We ran r²SCAN on ScGaN2 (space group P2/m, No. 10) (on the lattice of ScAlN2) and found that its average nearest-neighbor distance is 2.107 Å and its average distance from the Ga site to its 6 nearest neighbors is 2.121 Å.

We ran r²SCAN on AlBP2 (space group P-4m2, No. 115) (-1.5% uniaxial strain along [110], other dimensions held) and found that its average nearest-neighbor distance is 2.108 Å, its minimum first-shell distance around Al is 2.302 Å and its longest Al bond length in the first coordination shell is 2.302 Å.

When HfVTi2S8 (space group P3m1) (on the lattice of HfZrTi2S8) is calculated with r²SCAN+rVV10, the average nearest-neighbor distance is 2.465 Å and the average distance from the V site to its 6 nearest neighbors is 2.429 Å.

We ran PBEsol on Ag2Te2Se (space group C2/m, No. 12) (+3.6% shear strain between [100] and [010]) and found that its average nearest-neighbor distance is 2.750 Å, its minimum first-shell distance around Se is 2.770 Å and its longest Se bond length in the first coordination shell is 2.783 Å.

When Rb4AuCl3 (space group Pm-3m, No. 221) (on the lattice of K4AuCl3) is calculated with HSE06, the average nearest-neighbor distance is 3.241 Å and the average distance from the Rb site to its 6 nearest neighbors is 3.241 Å.

We ran HSE06 on CaGeP2O8 (space group C2/m) (on the lattice of SrGeP2O8) and found that its average nearest-neighbor distance is 1.633 Å and its average distance from the Ca site to its 6 nearest neighbors is 2.576 Å.

We ran r²SCAN on Ta2O5 (space group Cmmm, No. 65) (+3% shear strain between [001] and [100]) and found that its average nearest-neighbor distance is 1.933 Å, its minimum first-shell distance around O is 1.899 Å and its longest O bond length in the first coordination shell is 2.204 Å.

We ran r²SCAN on Sr4GeTeI2 (space group P2/m) (+3% uniaxial strain along [100], other dimensions held) and found that its average nearest-neighbor distance is 3.247 Å, its minimum first-shell distance around I is 3.534 Å and its longest I bond length in the first coordination shell is 3.887 Å.

We ran r²SCAN on zinc-blende BeSe (space group F-43m) (+3.38% shear strain between [001] and [110]) and found that its average nearest-neighbor distance is 2.217 Å, its minimum first-shell distance around Se is 2.217 Å and its longest Se bond length in the first coordination shell is 2.259 Å.

When Mg2AgGaSe4 (space group I-42m) (+3.38% shear strain between [100] and [001]) is calculated with r²SCAN, the average nearest-neighbor distance is 2.483 Å, the minimum first-shell distance around Mg is 2.563 Å and the longest Mg bond length in the first coordination shell is 2.578 Å.

We ran r²SCAN on HfTiIn (space group P4/nmm, No. 129) (on the lattice of HfZrIn) and found that its average nearest-neighbor distance is 2.978 Å and its average distance from the Ti site to its 9 nearest neighbors is 3.086 Å.

We ran PBEsol on NbIrP (space group P-62m, No. 189) (on the lattice of ZrIrP) and found that its average nearest-neighbor distance is 2.433 Å and its average distance from the Nb site to its 15 nearest neighbors is 2.978 Å.

When CdSiAsP (space group I212121) (on the lattice of ZnSiAsP) is calculated with r²SCAN, the average nearest-neighbor distance is 2.282 Å and the average distance from the Cd site to its 4 nearest neighbors is 2.494 Å.

When Ti3Co2Cu (space group P4/mmm, No. 123) (+3% biaxial strain in the (001) plane, other dimensions held) is calculated with r²SCAN (remark: doubtful), the average nearest-neighbor distance is 2.650 Å, the minimum first-shell distance around Co is 2.636 Å and the longest Co bond length in the first coordination shell is 2.668 Å.

When V6PtCd (space group Pm-3) (on the lattice of V6PtIn) is calculated with r²SCAN, the average nearest-neighbor distance is 2.435 Å and the average distance from the Cd site to its 12 nearest neighbors is 2.735 Å.

When CuPb2As3 (space group Cc, No. 9) (+3% biaxial strain in the (010) plane, other dimensions held) is calculated with r²SCAN, the average nearest-neighbor distance is 2.541 Å, the minimum first-shell distance around As is 2.403 Å and the longest As bond length in the first coordination shell is 2.439 Å.